According to r2SCAN with HSE06 band edges, interstitial Ge in BaGeO3 (P212121) has a zero phonon line (hole capture at charge -2) of 3.78 eV, a relaxation energy (hole capture at charge -2) of 1.26 eV, an emission peak if radiative (hole capture at charge -2) of 2.52 eV and an emission width at 300 K (hole capture at charge -2) of 0.66 eV. According to HSE06 hybrid DFT, Se(Ge) in diamond-cubic Ge (remark: further charges may be stable) has a zero phonon line (electron capture at charge +2) of 0.52 eV, a relaxation energy (electron capture at charge +2) of 0.09 eV, a mean phonon energy (electron capture at charge +2) of 24 meV, an emission peak if radiative (electron capture at charge +2) of 0.43 eV and an emission width at 300 K (electron capture at charge +2) of 0.17 eV. At the r2SCAN+rVV10 with HSE06 band edges level, Va(Te) in Cd₂HgTe₃ (Cmc2₁, No. 36) (position 4a, x/a = 0, y/b = 0.17, z/c = 0.37) shows a zero phonon line (hole capture at charge -2) of 0.69 eV. According to r2SCAN with HSE06 band edges, Hᵢ in Sn₂BaO₃ (C2/c, No. 15) has a zero phonon line (hole capture at charge -1) of 0.89 eV. At the r2SCAN with HSE06 band edges level, W(Nb) in ilmenite-type NbLiO₃ (R3̄, No. 148) (remark: further charges may be stable) shows a zero phonon line (hole capture at charge -1) of 4.42 eV, a relaxation energy (hole capture at charge -1) of 1.39 eV, a mean phonon energy (hole capture at charge -1) of 58 meV, an emission peak if radiative (hole capture at charge -1) of 3.03 eV and an emission width at 300 K (hole capture at charge -1) of 0.74 eV. According to r2SCAN with HSE06 band edges, Se(As) in GeAs₂O₄ (P2₁/c, No. 14) (reduced coordinates (0.38, 0.14, -0.0), position 4e) has a zero phonon line (hole capture at charge 0) of 2.04 eV. According to r2SCAN with HSE06 band edges, Oᵢ in WO₃ (P4̄2₁m, No. 113) (remark: The perfect crystal gains by a distortion that a defect or a carrier set off in another calculation, so it is probably unstable at 0 K, and these numbers are for the undistorted form) has a zero phonon line (electron capture at charge +2) of 1.25 eV, a relaxation energy (electron capture at charge +2) of 0.84 eV, a mean phonon energy (electron capture at charge +2) of 96 meV and a classical barrier to nonradiative capture (electron capture at charge +2) of 0.05 eV. At the r2SCAN+rVV10 with HSE06 band edges level, Biᵢ in BiTlS₂ (R3̄m, No. 166) (remark: further charges may be stable) shows a zero phonon line (hole capture at charge +2) of 0.42 eV, a relaxation energy (hole capture at charge +2) of 0.32 eV, a mean phonon energy (hole capture at charge +2) of 12 meV and a classical barrier to nonradiative capture (hole capture at charge +2) of 0.01 eV. According to r2SCAN with HSE06 band edges, Va(O) in ScCoSm₂O₆ (P2₁/c, No. 14) (reduced coordinates (0.33, 0.03, 0.24), position 4e) (remark: further charges may be stable) has a zero phonon line (electron capture at charge +2) of 2.31 eV, a relaxation energy (electron capture at charge +2) of 0.60 eV and an emission width at 300 K (electron capture at charge +2) of 0.50 eV. According to r2SCAN with HSE06 band edges, Nb(Hf) in SnHfSi₂O₇ (C2, No. 5) has a zero phonon line (hole capture at charge 0) of 2.27 eV, a relaxation energy (hole capture at charge 0) of 1.15 eV, a mean phonon energy (hole capture at charge 0) of 76 meV, a classical barrier to nonradiative capture (hole capture at charge 0) of 0.27 eV, an emission peak if radiative (hole capture at charge 0) of 1.12 eV and an emission width at 300 K (hole capture at charge 0) of 0.73 eV. At the r2SCAN+rVV10 with HSE06 band edges level, Nb(Sn) in SnI₄O₁₂ (P1̄, No. 2) shows a zero phonon line (hole capture at charge -1) of 2.61 eV, a relaxation energy (hole capture at charge -1) of 1.35 eV, an emission peak if radiative (hole capture at charge -1) of 1.26 eV and an emission width at 300 K (hole capture at charge -1) of 0.66 eV. According to HSE06 hybrid DFT, C(Ga) in zincblende GaAs (F4̄3m, No. 216) has a zero phonon line (hole capture at charge 0) of 1.02 eV, a relaxation energy (hole capture at charge 0) of 0.15 eV, a mean phonon energy (hole capture at charge 0) of 26 meV, an emission peak if radiative (hole capture at charge 0) of 0.87 eV and an emission width at 300 K (hole capture at charge 0) of 0.22 eV. According to DD-RSH-CAM, Cd(Si) in diamond cubic Si (Fd3̄m, No. 227) has a zero phonon line (hole capture at charge -1) of 0.59 eV, a relaxation energy (hole capture at charge -1) of 0.09 eV, a mean phonon energy (hole capture at charge -1) of 46 meV, an emission peak if radiative (hole capture at charge -1) of 0.49 eV and an emission width at 300 K (hole capture at charge -1) of 0.18 eV. According to r2SCAN with HSE06 band edges, a vanadium-on-lanthanum antisite in VLaO₄ (P2₁/c, No. 14) has a zero phonon line (hole capture at charge 0) of 2.59 eV, a relaxation energy (hole capture at charge 0) of 1.05 eV, a mean phonon energy (hole capture at charge 0) of 68 meV, a lower bound on the Huang Rhys factor (hole capture at charge 0) of 15.5, a classical barrier to nonradiative capture (hole capture at charge 0) of 0.56 eV and an emission peak if radiative (hole capture at charge 0) of 1.54 eV. According to r2SCAN with HSE06 band edges, Bi(Hf) in baddeleyite-type HfO₂ (remark: further charges may be stable) has a zero phonon line (electron capture at charge +1) of 3.62 eV, a relaxation energy (electron capture at charge +1) of 0.96 eV, a mean phonon energy (electron capture at charge +1) of 77 meV, a lower bound on the Huang Rhys factor (electron capture at charge +1) of 12.6, a classical barrier to nonradiative capture (electron capture at charge +1) of 1.83 eV and an emission peak if radiative (electron capture at charge +1) of 2.65 eV. According to r2SCAN+rVV10 with HSE06 band edges, Va(Al) in Al₄Sb₃As (P4̄3m, No. 215) has a zero phonon line (hole capture at charge -2) of 0.82 eV, a relaxation energy (hole capture at charge -2) of 0.13 eV, a mean phonon energy (hole capture at charge -2) of 28 meV, an emission peak if radiative (hole capture at charge -2) of 0.69 eV and an emission width at 300 K (hole capture at charge -2) of 0.20 eV. According to r2SCAN with HSE06 band edges, Alᵢ in CuPt-ordered AlGaAs₂ (R3m, No. 160) has a zero phonon line (electron capture at charge +3) of 1.00 eV, a relaxation energy (electron capture at charge +3) of 0.08 eV, an emission peak if radiative (electron capture at charge +3) of 0.92 eV and an emission width at 300 K (electron capture at charge +3) of 0.15 eV. According to r2SCAN with HSE06 band edges, W(Nb) in NbGaBa₂O₆ (Fm3̄m, No. 225) has a zero phonon line (hole capture at charge 0) of 3.98 eV, a relaxation energy (hole capture at charge 0) of 1.00 eV, a mean phonon energy (hole capture at charge 0) of 78 meV, an emission peak if radiative (hole capture at charge 0) of 2.98 eV and an emission width at 300 K (hole capture at charge 0) of 0.69 eV. At the r2SCAN with HSE06 band edges level, W(Ta) in Ta₂MgBa₃O₉ (P3̄m1, No. 164) (remark: further charges may be stable) shows a zero phonon line (hole capture at charge 0) of 3.89 eV, a relaxation energy (hole capture at charge 0) of 0.95 eV, a mean phonon energy (hole capture at charge 0) of 79 meV, a lower bound on the Huang Rhys factor (hole capture at charge 0) of 12.0, a classical barrier to nonradiative capture (hole capture at charge 0) of 2.26 eV and an emission peak if radiative (hole capture at charge 0) of 2.94 eV. According to r2SCAN with HSE06 band edges, Fe(Hf) in Hf₃Sr₂O₈ (C2/m, No. 12) (Wyck. 4h, x/a = 0, y/b = 0.26, z/c = 0.5) has a zero phonon line (electron capture at charge 0) of 3.93 eV, a relaxation energy (electron capture at charge 0) of 1.27 eV, a mean phonon energy (electron capture at charge 0) of 70 meV, an emission peak if radiative (electron capture at charge 0) of 2.66 eV and an emission width at 300 K (electron capture at charge 0) of 0.75 eV. At the r2SCAN with HSE06 band edges level, vanadium at the strontium position in Sr₃BaF₈ (Pm3̄m, No. 221) shows a zero phonon line (hole capture at charge 0) of 5.51 eV, a relaxation energy (hole capture at charge 0) of 2.24 eV, a mean phonon energy (hole capture at charge 0) of 37 meV, a lower bound on the Huang Rhys factor (hole capture at charge 0) of 61.2, a classical barrier to nonradiative capture (hole capture at charge 0) of 1.19 eV and an emission peak if radiative (hole capture at charge 0) of 3.27 eV. At the r2SCAN with HSE06 band edges level, Feᵢ in anatase TiO₂ (I4₁/amd, No. 141) (remark: further charges may be stable) shows a zero phonon line (hole capture at charge +3) of 1.88 eV, a relaxation energy (hole capture at charge +3) of 1.06 eV, a mean phonon energy (hole capture at charge +3) of 65 meV, a lower bound on the Huang Rhys factor (hole capture at charge +3) of 16.3, a classical barrier to nonradiative capture (hole capture at charge +3) of 0.16 eV and an emission peak if radiative (hole capture at charge +3) of 0.82 eV. According to r2SCAN with HSE06 band edges, Sn(Bi) in Bi₂BaB₄O₁₀ (P2₁/c, No. 14) (reduced coordinates (0.27, 0.65, 0.63), position 4e) has a zero phonon line (electron capture at charge 0) of 2.36 eV, a relaxation energy (electron capture at charge 0) of 1.32 eV, a mean phonon energy (electron capture at charge 0) of 67 meV, a lower bound on the Huang Rhys factor (electron capture at charge 0) of 19.6, a classical barrier to nonradiative capture (electron capture at charge 0) of 0.20 eV and an emission peak if radiative (electron capture at charge 0) of 1.04 eV. At the r2SCAN+rVV10 with HSE06 band edges level, Cl on O's site in L-SbOF (Pnma) (remark: further charges may be stable) shows a zero phonon line (hole capture at charge -1) of 2.97 eV, a relaxation energy (hole capture at charge -1) of 0.94 eV, a mean phonon energy (hole capture at charge -1) of 37 meV, an emission peak if radiative (hole capture at charge -1) of 2.02 eV and an emission width at 300 K (hole capture at charge -1) of 0.56 eV.